{"compound": "GeSe", "system": "sheet", "method": "r2SCAN", "E_vac − E_CBM [eV]": 3.26}
{"compound": "ordered Ge0.5Sn0.5Se2", "system": "two-dimensional (2D) nanosheet", "method": "HSE06", "E_vac − E_CBM [eV]": 5.45}
{"compound": "WSTe", "system": "sheet", "method": "HSE06", "remark": "doubtful", "E_vac − E_CBM [eV]": 4.32}
{"compound": "MgSnO2", "system": "two-dimensional (2D) nanosheet, biaxial in-plane strain ε = +2%", "method": "r2SCAN", "E_vac − E_CBM [eV]": 2.73}
{"compound": "Cd2ZnCl6", "system": "sheet, +1.2% biaxial strain in its plane", "method": "PBE+D3", "E_vac − E_CBM [eV]": 4.03}
{"compound": "InSe", "system": "two-dimensional (2D) nanosheet", "method": "HSE06@PBE", "E_vac − E_CBM [eV]": 3.40}
{"compound": "GaSe", "system": "two-dimensional (2D) nanosheet, +1.5% in-plane uniaxial strain perpendicular to the shortest lattice vector", "method": "PBE+SOC", "E_vac − E_CBM [eV]": 4.11}
{"compound": "W2Te3S", "system": "sheet", "method": "LDA", "remark": "doubtful", "E_vac − E_CBM [eV]": 4.01}
{"compound": "NbCoS4", "system": "two-dimensional (2D) nanosheet", "method": "HSE06", "remark": "doubtful: the step to a band edge, which was taken from another method's bands, may not hold here", "E_vac − E_CBM [eV]": 4.98}
{"compound": "ordered Hf0.75Ti0.25S0.25Se1.75", "system": "two-dimensional (2D) nanosheet, biaxial in-plane strain ε = +2%", "method": "PBEsol", "E_vac − E_CBM [eV]": 5.34}
{"compound": "SrSbSe2F", "system": "sheet", "method": "r2SCAN", "E_vac − E_CBM [eV]": 4.69}
{"compound": "SnTiS4", "system": "two-dimensional (2D) nanosheet, biaxial in-plane strain ε = +2.4%", "method": "WC", "E_vac − E_CBM [eV]": 6.39}
{"compound": "ordered In0.5Ga0.5S", "system": "two-dimensional (2D) nanosheet", "method": "PBEsol", "remark": "doubtful", "E_vac − E_CBM [eV]": 4.23}
{"compound": "ordered AlTe0.25Se0.5S0.25", "system": "two-dimensional (2D) nanosheet", "method": "HSE06@PBE", "remark": "doubtful", "E_vac − E_CBM [eV]": 3.53}
{"compound": "PtSe2", "system": "two-dimensional (2D) nanosheet", "method": "PBEsol", "E_vac − E_CBM [eV]": 4.35}
{"compound": "ordered SnS1.25Se0.75", "system": "two-dimensional (2D) nanosheet, biaxial in-plane strain ε = +4.8%", "method": "HSE06@PBE", "remark": "doubtful", "E_vac − E_CBM [eV]": 5.12}
{"compound": "ordered Cd0.5Zn0.5Cl2", "system": "two-dimensional (2D) nanosheet", "method": "rSCAN", "E_vac − E_CBM [eV]": 3.70}
{"compound": "GaS", "system": "two-dimensional (2D) nanosheet, uniaxial Δa/a_0 = +1.6% at fixed transverse dimensions, with a the shortest lattice vector", "method": "HSE06@PBE", "E_vac − E_CBM [eV]": 3.37}
{"compound": "Na2H6SnS6", "system": "sheet", "method": "HSE06@PBE", "E_vac − E_CBM [eV]": 2.62}
{"compound": "ordered Hf0.75Ti0.25Se2", "system": "two-dimensional (2D) nanosheet", "method": "PBEsol", "E_vac − E_CBM [eV]": 5.26}
{"compound": "As2Se3", "system": "sheet, -1.2% uniaxial strain in its plane, at right angles to a shortest lattice vector", "method": "PBE", "E_vac − E_CBM [eV]": 4.50}
{"compound": "BiSb3Se6", "system": "two-dimensional (2D) nanosheet", "method": "revPBE", "E_vac − E_CBM [eV]": 4.74}
{"compound": "BiSbS3", "system": "sheet, +1.6% biaxial strain in its plane", "method": "r2SCAN", "remark": "doubtful", "E_vac − E_CBM [eV]": 5.53}
{"compound": "Ga3TeSeS", "system": "two-dimensional (2D) nanosheet, biaxial in-plane strain ε = +1.5%", "method": "LDA", "E_vac − E_CBM [eV]": 4.23}
{"compound": "ordered CdS0.5Se0.5", "system": "two-dimensional (2D) nanosheet", "method": "r2SCAN", "remark": "doubtful", "E_vac − E_CBM [eV]": 4.37}
{"compound": "Zr2S2SeTe", "system": "sheet, +6% biaxial strain in its plane", "method": "r²SCAN+SOC", "remark": "doubtful", "E_vac − E_CBM [eV]": 4.90}
{"compound": "ordered W0.5Mo0.5Se2", "system": "two-dimensional (2D) nanosheet", "method": "PBE", "E_vac − E_CBM [eV]": 4.96}
{"compound": "WSeTe", "system": "two-dimensional (2D) nanosheet", "method": "PBE", "remark": "doubtful", "E_vac − E_CBM [eV]": 3.24}
{"compound": "In3GaTe4", "system": "sheet, +3% biaxial strain in its plane", "method": "PBE", "E_vac − E_CBM [eV]": 4.47}
{"compound": "Sb2S3", "system": "two-dimensional (2D) nanosheet", "method": "LAK", "E_vac − E_CBM [eV]": 3.99}
{"compound": "P", "system": "two-dimensional (2D) nanosheet", "method": "PBEsol", "E_vac − E_CBM [eV]": 4.22}
{"compound": "PtSnTe4", "system": "two-dimensional (2D) nanosheet", "method": "PBE", "E_vac − E_CBM [eV]": 4.77}